Compound; Symmetry; Theory; Result
Nb₆Mo₅Al; Immm, No. 71; DFT (r2SCAN); "absorptive part of the interband relative permittivity at 0.5 eV 85; absorptive part of the interband relative permittivity at 0.75 eV 79; absorptive part of the interband relative permittivity at 1 eV 58; absorptive part of the interband relative permittivity at 1.25 eV 46; absorptive part of the interband relative permittivity at 1.5 eV 44; absorptive part of the interband relative permittivity at 2 eV 31"
Rb₂Cu₃FeF₁₂; P1, No. 1; r2SCAN+U; "mean Bader basin volume V_Bader of Rb 29.4 Å3; mean Bader basin volume V_Bader of Cu 8.1 Å3; mean Bader basin volume V_Bader of Fe 7.1 Å3; mean Bader basin volume V_Bader of F 14.6 Å3"